compound	symmetry	case	method	remark	result	experiment
Mg2PN3	Cmc21	-1% biaxial strain in the (100) plane	TM	-	calculated direct gap E_g,dir 4.403 eV	-
ISbTe	P21/m, monoclinic	-	r2SCAN+D3(BJ)	-	unit-cell edge length a 7.003 Å; cell parameter along the b axis 4.271 Å; unit-cell parameter c 7.476 Å; ρ_calc 5.589 g/cc; mean nearest-neighbour distance 3.022 Å; Sb–neighbour distance averaged over the 6 closest atoms 3.098 Å	ISbTe (Pnma): density 5.96 g/cm³ (298 K, X-ray)
VPd6In	P4/mmm	-	PET-OMat-S (machine-learned potential)	-	lowest zone-center optical phonon frequency (negative if imaginary) 86.56 cm^-1	-
AuLu2O2	I4/mmm, tetragonal	-	MACE-MPA-0 (machine-learned potential)	doubtful: it relaxed to a cell whose proportions differ from the given one's by over 8%	lowest zone-center optical phonon frequency (negative if imaginary) 32.77 cm^-1	-
P2PdPtSr2	Pc, monoclinic	-	DFT (PBEsol)	-	DOS near E_F (about ±0.4 eV) 0.426 states/eV per atom; G_VRH 41.78 GPa; VRH-averaged elastic modulus E 108.9 GPa; Poisson's ratio (Voigt–Reuss–Hill average) 0.303; polycrystalline longitudinal sound velocity 4.558 km s⁻¹; v_t (polycrystal) 2.423 km s⁻¹	-
Co2Ge2Lu	I4/mmm, tetragonal	-	BLYP	-	atomic volume 16.1 Å^3/atom	-
HfSbZr	C2/c, monoclinic	-	r2SCAN meta-GGA	-	DOS near E_F (about ±0.4 eV) 0.604 states/eV per atom; energy of mixing ΔE_mix (reference states: Zr2Sb and Hf2Sb, both in space group I4/mmm) 0.153 meV per atom	-
SnPbGe3Si3	Pm	-	PBEsol0	-	calculated band gap 1.01 eV	-
CsKLuInCl6	R3	-	r2SCAN+D3(BJ)	-	average high-frequency dielectric constant 2.913; mean long-wavelength refractive index 1.707; Δn (n_e − n_o) -0.028	-
CMgNi2Ru	P4/mmm, tetragonal	-	r2SCAN meta-GGA	-	formation energy per atom -0.13 eV/atom	-
NiPtW2	Pmmm, orthorhombic	-	r2SCAN+rVV10	-	DOS near E_F (about ±0.2 eV) 0.707 states/eV per atom; average band velocity magnitude at E_F 3.866 10⁵ m/s	-
B1 InN	-	-0.5% uniaxial strain along [111]	GFN1-xTB (tight binding)	-	lowest zone-center optical phonon frequency (negative if imaginary) 256.7 cm^-1	-
AlGeP	P3m1	-	DFT (PBEsol)	-	v_t (polycrystal) 3.718 km s⁻¹; elastic Debye temperature θ_D 443.5 K	-
F6LiSrZn	P312, trigonal	-0.75% biaxial strain in the (0001) plane	r2SCAN meta-GGA	-	DOS near E_F (about ±0.2 eV) 1.027 states/eV per atom; E(ε) − E(0) 0.375 meV per atom; average in-plane stress (σ_xx + σ_yy)/2 (tensile > 0) -0.655 GPa	-
N2SrZr	P4/nmm, tetragonal	-	GW (G₀W₀@PBE)	-	calculated band gap 2.21 eV	-
CdGa2S3Se	P1, triclinic	-	DFT (PBEsol)	-	atomic volume 23.0 Å^3/atom	-